DFT results

Q: What does PET-OMat-S (machine-learned potential) give for cubic ordered Hf₀.₇₅Zr₀.₂₅PtGe (space group #215)?
A: The incompressibility is 145 GPa.

Task: estimate the PBE+D3(BJ) result for RhAsI (space group P3m1).
Answer: incompressibility 58 GPa

Q: What does PET-OMat-S (machine-learned potential) give for rhombohedral ordered Mg₀.₂Zn₀.₈S₀.₂Se₀.₈ (space group #160)?
A: The incompressibility is 55 GPa.

Task: estimate the DFT (PBE) result for MgZn4S3Se2 (space group R3m).
Answer: incompressibility 62 GPa

Task: estimate the PET-MAD-S 1.6 (machine-learned potential) result for orthorhombic CN₂Nb₃ (space group #71).
Answer: incompressibility 274 GPa

Task: estimate the DFT (PBEsol) result for monoclinic AlAs₆In₅ (space group #8).
Answer: incompressibility 57 GPa

Q: What does GFN1-xTB (tight binding) give for Al6As5P (space group P31m)?
A: The incompressibility is 68 GPa.

Task: estimate the MACE-MPA-0 (machine-learned potential) result for monoclinic AsLiSe₂ (space group #12).
Answer: incompressibility 16 GPa